Simulation summary

Calculations on the (110) face of Mg3HfNi4 [P4/mmm, no. 123] (4.3 Å thick film) with MACE-MPA-0 (machine-learned potential) yield a surface formation energy of 1.12 J m⁻².